Y5Si3 (P63/mcm) | r²SCAN | bulk modulus 75 GPa
Pd3CuAl (Cmcm) | r²SCAN | bulk modulus 175 GPa